Formula, Space group, Case, Functional, Density of states within about 0.2 eV of the Fermi energy [states/eV per atom]
InTi5, Cmmm, -, r2SCAN, 1.272
NbRu2Ti3, P4/mmm, on the lattice of Ti3NbCo2, LDA, 0.571